First-principles data

[r2SCAN] TiHf3Ca2Ba2O12 [P-4, #81] (remark: doubtful: it includes the strain energy of another functional's geometry): BaCaTi2O6–BaCaHf2O6 mixing energy (I-42m endmembers as reference) = 6.391 meV atom⁻¹